a-Al2O3 with F coverage of 7.2 nm⁻², surface Al atom (bonded to F and 4 O, and to N of the adsorbate; 1.6 Å below the adsorbate-free surface's top heavy atom) beside intact adsorbed trisilylamine, coverage 0.90 × 10¹⁴ cm⁻² by PBEsol ΔSCF on r²SCAN+rVV10 geometries (remark: its lab check passed, but had no case like this; one small patch, and a learned potential made the glass; the surface is metastable, as it has a lower form) → EB(Al 2p3/2) − EB(substrate Al 2p3/2) 0.49 eV